According to DFT (LDA), orthorhombic AgAuCuTaTe4 (No. 16) (remark: doubtful: it includes the strain energy of another functional's geometry) has a formation energy per atom of -0.17 eV/atom.
At the SevenNet-0 (machine-learned potential) level, tetragonal BaCuGeSn2 (No. 107) shows a formation energy per atom of -0.43 eV/atom.
At the DFT-PBEsol level, hexagonal B4CaTi (No. 191) shows a formation energy per atom of -0.65 eV/atom.
At the MACE-MPA-0 (machine-learned potential) level, rhombohedral GeLa2O6Ti (No. 148) shows a formation energy per atom of -2.93 eV/atom.
According to DFT-r2SCAN, orthorhombic NTi4 (No. 65) has a formation energy per atom of -0.86 eV/atom.
According to optB88-vdW, monoclinic AlAs2Ga3NSb (No. 6) (remark: doubtful: it includes the strain energy of another functional's geometry) has a formation energy per atom of -0.26 eV/atom.
At the DFT-r2SCAN level, V2CSn MAX phase (P63/mmc) shows a formation energy per atom of -0.41 eV/atom.
At the HSE06+D3(BJ) level, monoclinic S8SnTiV2 (No. 10) shows a formation energy per atom of -1.04 eV/atom.
At the optB88-vdW level, tetragonal ordered PdIn0.5Al0.5 (No. 123) shows a formation energy per atom of -0.66 eV/atom.
At the DFT-PBEsol level, LiNbO3-type O3SnZn (No. 161) shows a formation energy per atom of -1.60 eV/atom.
At the DFT-PBEsol level, rhombohedral Pt3Sc4 (No. 166) shows a formation energy per atom of -1.09 eV/atom.
According to DFT-HSE06, Na4ZnAs2 (R-3m) has a formation energy per atom of -0.49 eV/atom.
At the DFT (LDA) level, antiperovskite La3AlN (Pm-3m) shows a formation energy per atom of -0.87 eV/atom.
According to DFT (LDA), monoclinic Pb2Rb2S3 (No. 12) has a formation energy per atom of -0.83 eV/atom.
At the DFT-HSE06 level, trigonal Mo3Nb2Ru4 (No. 164) (remark: doubtful: it includes the strain energy of another functional's geometry) shows a formation energy per atom of -0.02 eV/atom.
At the DFT (LDA) level, tetragonal AgGa4LaMg (No. 123) shows a formation energy per atom of -0.31 eV/atom.
At the r2SCAN+SOC level, tetragonal Rh3Sc2Ti (No. 123) shows a formation energy per atom of -0.98 eV/atom.
According to DFT-r2SCAN, monoclinic AlGa2MoSc2 (No. 12) has a formation energy per atom of -0.51 eV/atom.
At the DFT-r2SCAN level, tetragonal O8Si3Ti (No. 81) shows a formation energy per atom of -3.04 eV/atom.
According to BLYP, rhombohedral Al3Ga2N3P2 (No. 160) (remark: doubtful: it includes the strain energy of another functional's geometry) has a formation energy per atom of -0.62 eV/atom.
According to DFT-HSE06, monoclinic AgAuBaBi2Ca (No. 12) (remark: doubtful: it includes the strain energy of another functional's geometry) has a formation energy per atom of -0.76 eV/atom.
At the rVV10 level, Ga4SeS3 (Cm) shows a formation energy per atom of -0.69 eV/atom.
According to PET-OMat-S+D3(BJ) (machine-learned potential), monoclinic AsPTe3 (No. 8) has a formation energy per atom of 0.05 eV/atom.
According to SevenNet-0 (machine-learned potential), orthorhombic Mg3O2Se (No. 71) has a formation energy per atom of -1.85 eV/atom.
At the N12 level, trigonal Al2SiSnSr (No. 156) shows a formation energy per atom of -0.14 eV/atom.
At the DFT-PBEsol level, monoclinic ClHK2O (No. 11) shows a formation energy per atom of -1.62 eV/atom.
According to PET-MAD-S 1.6 (machine-learned potential), vacancy-ordered double perovskite Cl6Cs2Te has a formation energy per atom of -1.55 eV/atom.
According to DFT-HSE06, tetragonal Ag2Sc3Zn (No. 123) has a formation energy per atom of -0.33 eV/atom.
According to MACE-MPA-0 (machine-learned potential), rhombohedral BaCuIr2 (No. 160) has a formation energy per atom of -0.15 eV/atom.
At the DFT-r2SCAN level, tetragonal ordered TaMo0.5W2.5 (No. 115) shows a formation energy per atom of -0.10 eV/atom.
According to PET-OMAD-S (machine-learned potential), cubic Al4LaY (No. 216) has a formation energy per atom of -0.47 eV/atom.
According to LAK, tetragonal CaO2SSi (No. 99) has a formation energy per atom of -2.41 eV/atom.